When Hf incorporated on the vanadium sublattice in hexagonal vanadium diboride (1 out of 8) is calculated with DFT (LDA) (remark: doubtful: it includes the strain energy of another functional's geometry), the substitution energy is -0.04 eV.
We ran BEEF-vdW on Hf incorporated on the Ta sublattice (3-fold site) in Ta3AlC2 MAX phase (1 out of 24) (remark: doubtful: it includes the strain energy of another functional's geometry) and found that its substitution energy is -0.37 eV.